LAK predicts that H interstitial in a TiN(001)/monoclinic HfO₂(010)/TiN(001) stack containing 7.5 additional O per nm² (in m-HfO₂, 10.9 Å from the electrode surface plane at interface 1, areal density 9.4×10¹³ cm⁻²) (remark: one site in one model) has a charge state at the electrode's Fermi level of 1 e, a number of Bader electrons that the electrode gains from the defect of 0.37 and a Bader charge of the H atom of 0.59 e.